Simulation summary

At the r²SCAN molecular dynamics level, one impact of a neutral 15 eV Ar atom on initially adsorbate-free p(2×2) asymmetric-dimer Si(100) slab with F added at an areal density of 13.5 nm⁻² (incidence along the normal, b = 1.30 Å to F at height 0.8 Å above the top and b = 1.50 Å to F at height 0.6 Å above the top, aimed 0.1 Å from the highest Si atom, slab at 0 K, depths referenced to the host's highest atom, positive below, negative above) (remark: the total energy wasn't well conserved; one trajectory, not a mean) shows a projectile KE after 75.4 fs of 1.72 eV, a projectile KE after 96.4 fs of 1.85 eV and a projectile KE after 117.4 fs of 1.86 eV.

At the r²SCAN molecular dynamics level, one impact of a neutral 50 eV Ar atom on pristine amorphous Al2O3 surface (normal incidence, aimed 0.1 Å from the highest Al atom, along a line passing 0.10 Å from Al 0.5 Å below the top and 1.69 Å from O at the top, slab at 0 K, depths measured down from the host's highest atom, negative above it) (remark: one trajectory, not a mean; a learned potential made the glass) shows a projectile KE after 0.8 fs of 50.03 eV, a projectile KE after 5 fs of 50.03 eV, a projectile KE after 9.2 fs of 49.78 eV, a projectile KE after 13.4 fs of 47.43 eV, a projectile KE after 18.6 fs of 20.56 eV and a projectile KE after 19.5 fs of 13.12 eV.